compound  symmetry  case  functional  remark  result
Si  No. 227  Ni_i at the core of the vacancy-type Frank partial dislocation, Burgers vector 1/3⟨111⟩, line along ⟨110⟩, fault plane (111), core structure: 5/7 ring, with every atom fourfold, one defect per 15.4 Å of line  r2SCAN  -  nearest-neighbor distance of Ni in bulk, q = 0 2.29 Å; Löwdin atomic charge on Ni in the bulk (q = 0) 0.51 e; ΔV_rel (bulk, q = 0) 4.3 Å³
GaN  No. 186  Ni interstitial at an a-type TED, Burgers vector 1/3⟨11-20⟩, line along [0001], glide plane (1-100), core structure: 5/7 ring, one defect per 10.4 Å of line  r2SCAN  an electronic state is unsure  distance between Ni and its closest neighboring atom at the core, charge 0 1.82 Å; Löwdin charge on Ni at the dislocation core in charge state 0 0.90 e; distance from the dislocation core center to the most stable site, q = 0 0.5 Å; excess Voronoi volume, in the undecorated dislocation core, of the lowest-energy site for defect charge 0 4.8 %
an extra Ni atom in hydrogenated amorphous silicon carbonitride (SiCN:H) with 21% H  -  charge -1, mean over cells' lowest sites  r2SCAN  this method missed its lab check; the glass is a bond-switching model; the guest binds to a flaw of the glass in some cells  NN distance around Ni 1.90 Å
an extra Ni atom in amorphous Ta2O5  -  charge +2, mean over cells' lowest sites  r2SCAN  this method missed its lab check; a learned potential made the glass  NN distance around Ni 1.96 Å
one extra Ni atom in amorphous SiC:H containing 42% H  -  q = +2, ensemble mean over amorphous models, lowest-energy site in each  r2SCAN  this method missed its lab check; the glass is a bond-switching model  NN distance around Ni 1.56 Å
GaAs  No. 216  Ni substituting for Ga at the Ga core of a 30° Shockley partial, Burgers vector 1/6⟨112⟩, line along ⟨110⟩, glide plane (111), core structure: glide set, with its core atoms paired along the line, one defect per 16.0 Å of line  r2SCAN  -  distance between Ni and its closest neighboring atom at the core, charge 0 2.28 Å; Löwdin charge on Ni at the dislocation core in charge state 0 0.68 e; local magnetic moment of Ni at the dislocation core, charge state 0 (Hirshfeld partitioning) 0.78 μ_B; distance from the dislocation core center to the most stable site, q = 0 0.7 Å; excess Voronoi volume, in the undecorated dislocation core, of the lowest-energy site for defect charge 0 -0.4 %